Computed values

- RbKPdBrCl₃ (space group Pm, no. 6): vdW-DF2 formation energy from the elements -1.6 eV atom⁻¹
- SrRh₃Ga₂ (space group P6/mmm, no. 191): r2SCAN formation energy from the elements -0.7 eV atom⁻¹
- Sr₃CaMg₆Ga₂ (space group R3m, no. 160): SCAN (remark: doubtful: it includes the strain energy of another functional's geometry) formation energy from the elements -0.2 eV atom⁻¹
- Ca₂Rh₃Pd (space group R-3m, no. 166): optB88-vdW (remark: doubtful: it includes the strain energy of another functional's geometry) formation energy from the elements -0.6 eV atom⁻¹
- SrVF6 (space group R-3m): r2SCAN formation energy from the elements -3.6 eV atom⁻¹
- Cr₄Pd (space group Fmmm, no. 69): r2SCAN formation energy from the elements 0.4 eV atom⁻¹
- In2AlPAs2 (space group P3m1): HSE06 (remark: doubtful: it includes the strain energy of another functional's geometry) formation energy from the elements -0.4 eV atom⁻¹
- NaAg₃HfS₄ (space group P-43m, no. 215): PBEsol formation energy from the elements -0.8 eV atom⁻¹
- Si₉C (space group R3m, no. 160): vdW-DF3-opt1 formation energy from the elements 0.2 eV atom⁻¹
- SrCaBi2B2S8 (space group Cm): PBEsol formation energy from the elements -0.9 eV atom⁻¹
- TiTa₂CN₂ (space group P-3m1, no. 164): PBEsol formation energy from the elements -1.2 eV atom⁻¹
- LiIrS2 (space group P-3m1): PBEsol formation energy from the elements -0.8 eV atom⁻¹